[r²SCAN+rVV10] Ga₂O₃ (amorphous), reaction Ga-O + H2O → Ga-OH + H-O of one molecule with one Ga-O bond, at one 1.84 Å bond picked as typical, with the attacked Ga bonded to 4 O, and the leaving O to 3 Ga at angles of 114° and 114° to the bond, with the molecule beside it, before it reacts (remark: a learned potential made the glass; other bonds change too): Bader charge of the attacked Ga = 1.95 e, Bader charge of the leaving O = -1.30 e, Bader charge of the molecule's O = -1.30 e, Bader charge of the transferred H = 0.64 e